{"formula": "Si(100)-(2×1), with one H on each dimer atom", "case": "reaction Si-H* + SiMe3(NEt2) → Si-SiMe3* + HNEt2 (ligand exchange on a hydrogen-ended surface), 1.18 nm² cell", "xc": "ωB97M-V//r²SCAN+rVV10", "remark": "not checked against measurements", "activation barrier (from the adsorbed state) [eV]": 1.35, "transition-state energy (relative to the separated reactants) [eV]": 0.66, "reverse barrier (from the adsorbed products) [eV]": 0.98, "overall barrier (largest rise from any state to a later one, desorption included) [eV]": 1.35}
{"formula": "hydroxylated α-cristobalite SiO2(101) surface with a single-silanol density of 4.9 OH/nm²", "case": "etch step (*NH)(*O)2SiF + HF(g) + HF(g) → (*O)2SiF2···*NH2 + HF(g) (HF adding across the Si-N back bond, with a second HF as the proton's relay; NH in place of one of the site's O neighbours), in-plane supercell area: 1.63 nm2", "xc": "HSE06-D3(BJ)//r²SCAN+rVV10", "remark": "r2SCAN+rVV10 missed its lab check on barriers", "activation barrier (from the adsorbed state) [eV]": 0.61, "transition-state energy (relative to the separated reactants) [eV]": -0.37, "reverse barrier (from the adsorbed products) [eV]": 0.35}